r2SCAN+rVV10 run on orthorhombic GeS (001)/tetragonal Ba₄Sb₂O (001) finished: W_sep = 0.777 J/m^2, shortest nearest-neighbour distance across the interface = 2.64 angstrom, interfacial dipole energy = 0.254 eV
r2SCAN+rVV10 run on chalcopyrite AgGaTe₂ (101)/tetragonal AlInP₂ (100) [zincblende (110)] finished: W_sep = 0.662 J/m^2, shortest nearest-neighbour distance across the interface = 2.36 angstrom, interfacial dipole energy = 0.0863 eV
r2SCAN+rVV10 run on trigonal Ta₂C (0001)/monoclinic AlNbO₄ (001) (remark: this method failed a lab check: work of separation) finished: W_sep = 2.26 J/m^2
r2SCAN+rVV10 run on R-3 CaSnO3(10-14) on F-43m ScPdSb(110) finished: W_sep = 1.70 J/m^2, shortest nearest-neighbour distance across the interface = 1.87 angstrom, interfacial dipole energy = -0.236 eV
r2SCAN+rVV10 run on D0a Cu₃Al (100)/orthorhombic Cu₃Ge (100), lattice match 2 finished: W_sep = 3.12 J/m^2, shortest nearest-neighbour distance across the interface = 2.53 angstrom, work function of the film minus that of the substrate = -0.00609 eV
r2SCAN+rVV10 run on Pnnm FeAs2(101) on C2/c Ba2ZnO3(001), fit 2 finished: W_sep = 1.19 J/m^2, shortest nearest-neighbour distance across the interface = 1.81 angstrom, interfacial dipole energy = 2.52 eV
r2SCAN+rVV10 run on trigonal MgBe₂N₂ (0001)/t-HfO₂ (001) finished: W_sep = 1.11 J/m^2, shortest nearest-neighbour distance across the interface = 1.61 angstrom, interfacial dipole energy = -0.659 eV
r2SCAN+rVV10 run on CrVO4-type InVO₄ (011)/hexagonal ZnO (11-20) finished: W_sep = 1.05 J/m^2, shortest nearest-neighbour distance across the interface = 1.99 angstrom, interfacial dipole energy = 1.03 eV
r2SCAN+rVV10 run on B1 HoAs (100)/orthorhombic Ta₅B₆ (111) finished: W_sep = 2.21 J/m^2, shortest nearest-neighbour distance across the interface = 2.46 angstrom, work function of the film minus that of the substrate = -0.396 eV
r2SCAN+rVV10 run on polar orthorhombic ZrO₂ (100)/HfO₂ (001) [Pbca], lattice match 3 finished: W_sep = 3.91 J/m^2, shortest nearest-neighbour distance across the interface = 2.07 angstrom, interfacial dipole energy = -0.548 eV
r2SCAN+rVV10 run on P42/mnm TaO2(100) on P63/mmc Ti3Al(0001) finished: W_sep = 3.47 J/m^2, shortest nearest-neighbour distance across the interface = 2.01 angstrom, work function of the film minus that of the substrate = -0.0715 eV
r2SCAN+rVV10 run on face-centered cubic Al (111)/trigonal CaCd₂As₂ (0001) (remark: this method failed a lab check: work of separation) finished: W_sep = 0.927 J/m^2